When NiCuAl2 (P4/mmm, No. 123) ((110)-plane biaxial strain: -4.5%, cell clamped out of plane) is calculated with MACE-MPA-0 (machine-learned potential) (remark: without LO-TO splitting), the top zone-centre optical mode is 420 cm-1. When Pd4GeSi3 (P21/m, No. 11) is calculated with SevenNet-0 (machine-learned potential), the V/N is 15.3 Å³/atom. We ran r2SCAN on IrWO5 (Amm2, No. 38) ((001)-plane biaxial strain: +1.6%, cell clamped out of plane) and found that its mean nearest-neighbour distance is 1.914 angstrom, its shortest O–X distance (X in the first shell) is 1.789 angstrom and its d_max from O to its first coordination shell is 2.087 angstrom. When Zr4O7Te (Pmm2, No. 25) is calculated with PBEsol, the d_max from O to its first coordination shell is 2.244 angstrom. When TaNbSb2 (Imm2, No. 44) is calculated with PBEsol (remark: without LO-TO splitting), the top zone-centre optical mode is 238 cm-1. When InAlN2 (P3m1, No. 156) (12% unlike-species pairs, P3m1 ordering) is calculated with PET-OMat-S (machine-learned potential), the V/N is 13.3 Å³/atom. We ran PBEsol on Zr4HfCN4 (R3m, No. 160) and found that its theoretical density is 8.520 g cm⁻³, its mean nearest-neighbour distance is 2.266 angstrom, its a is 3.232 angstrom, its c-axis length is 39.51 angstrom and its Zr-site bond length averaged over the 6 nearest neighbours is 2.296 angstrom. When Mg4SnSiO8 (F-43m) is calculated with PBE0, the theoretical bandgap energy is 5.71 eV. We ran PBE+D3(BJ) on SnPtS4 (P2/m, No. 10) and found that its hole effective mass (harmonic mean over directions) is 0.496 m_0, its Voigt–Reuss–Hill shear modulus is 30.13 GPa, its E_VRH is 73.88 GPa and its Poisson's ratio (Hill) is 0.226. We ran LDA on Bi2NiAlO6 (R3, No. 146) and found that its theoretical bandgap energy is 0.00 eV. When L10 NiFe (P4/mmm, No. 123) (at a pressure of 5 GPa) is calculated with PBEsol (remark: without LO-TO splitting), the top zone-centre optical mode is 314 cm-1. When MgCd2Zn2S5 (R3m) is calculated with PBE, the theoretical density is 3.889 g cm⁻³, the mean nearest-neighbour distance is 2.434 angstrom, the a is 4.016 angstrom, the c-axis length is 49.54 angstrom and the S-site bond length averaged over the 4 nearest neighbours is 2.467 angstrom. When hexagonal InGaO3 (uniaxial strain ∥ [0001]: -1.5%) is calculated with MACE-MPA-0+D3(BJ) (machine-learned potential), the E_strain is 1.560 meV per atom and the uniaxial stress (tension positive) is -2.799 GPa. We ran LDA on GaAlAsSb (R3m) and found that its V/N is 25.3 Å³/atom. We ran PBE on a sheet of PdTaNbS6 (+3% uniaxial strain along a shortest lattice vector) and found that its density of states within about 0.2 eV of the Fermi energy is 0.116 states/eV per atom, its E_strain is 8.803 meV per atom and its uniaxial stress (tension positive) is 2.882 N/m. When In4TeSeS2 (P3m1) is calculated with PBE+D3(BJ), the Voigt–Reuss–Hill shear modulus is 14.54 GPa, the E_VRH is 37.05 GPa, the elastic stiffness c11 is 62.86 GPa, the elastic stiffness c12 is 20.98 GPa and the elastic stiffness c13 is 14.10 GPa. We ran r2SCAN on RbAgIn2Br8 (P-1, No. 2) (at a pressure of 1 GPa) and found that its V/N is 30.2 Å³/atom. We ran PBEsol on Pb3MgSnS5 (I4mm, No. 107) ((100) biaxial strain, ε = +3%) (remark: doubtful: the gap is so narrow that the bands may be inverted) and found that its hole effective mass (harmonic mean over directions) is 0.273 m_0. We ran r2SCAN on cubic GeS (Fm-3m, No. 225) and found that its formation energy per atom is -0.17 eV/atom. Experimentally, GeS (Pnma) has a formation enthalpy of -69 kJ/mol (298 K). When CsIn4Se3 (P4/mmm, No. 123) is calculated with RPBE, the DOS at the Fermi level is 0.378 states/eV per atom. We ran PBEsol on PdNiAuZn (P4/nmm) and found that its density of states within about 0.4 eV of the Fermi energy is 0.671 states/eV per atom and its energy difference ΔE with respect to the F-43m ordered configuration is 3.612 meV per atom. When MoCu2Al (F-43m, No. 216) is calculated with EAM (force field), the V/N is 14.2 Å³/atom. We ran r2SCAN on Al2NP (P3m1, No. 156) and found that its Voigt–Reuss–Hill shear modulus is 67.88 GPa, its E_VRH is 171.8 GPa, its elastic stiffness c11 is 209.4 GPa, its elastic stiffness c12 is 74.77 GPa, its elastic stiffness c13 is 64.84 GPa and its elastic stiffness c33 is 276.2 GPa. When ZrTiN2 (R-3m, No. 166) ((0001) biaxial strain, ε = -1.5%) is calculated with PBEsol, the density of states within about 0.2 eV of the Fermi energy is 0.337 states/eV per atom, the E_strain is 7.505 meV per atom and the average in-plane stress (σxx + σyy)/2 (tensile > 0) is -7.691 GPa.